- Pt3VS2Se6, point defect Rh_Pt (site 3 of 3) in a sheet, 11.1% Rh: HISS total spin magnetic moment of the cell 4 Bohr magnetons, largest atomic spin magnetic moment 1.306 Bohr magnetons